dehydrated a-SiO2 (strained, exposed Si sites, 1.4 free OH nm⁻²), Si atom (bonded to 3 C and N; one of 2 alike) of intact adsorbed SiMe3(NHSiMe3), coverage 0.69 per nm² by PBEsol ΔSCF on r2SCAN+rVV10 geometries (remark: not checked against measurements; one small patch, and a learned potential made the glass; the surface is metastable, as it has a lower form) => core-level Si 2p3/2 binding-energy shift (relative to Si bonded to N and 3 C in gaseous SiMe3(NHSiMe3)) 1.18 eV
clean (001)-oriented C54 TiSi2 surface, Si atom (bonded to 3 Cl and Si, and to Si of the surface) of intact adsorbed Si2Cl6, coverage 0.64 per nm² by RPBE ΔSCF on r2SCAN+rVV10 geometries (remark: not checked against measurements; the thin slab distorts; the surface is metastable, as it has a lower form; partly dissociated, with a bond stretched by over 18%; at best metastable, as a reacted form is lower; a bond of the surface opens) => Si 2p3/2 core-level shift relative to Si bonded to 3 Cl and one Si in gas-phase Si2Cl6 after adding the work function of the adsorbate-free surface -4.05 eV